r2SCAN gives a sheet of bismuth triiodide (BiI3) a hole mass (harmonic mean over directions) of 1.712 m_e.

r2SCAN gives TaNbO5 (Cm) (-2.25% biaxial strain in the (001) plane, other dimensions held) a hole mass (harmonic mean over directions) of 1.299 m_e and a mean in-plane stress, positive in tension of -7.353 GPa.